Formula, Symmetry, Theory, V/N [Å3/atom]
PtTiGeSi, No. 31, HSEsol+SOC, 16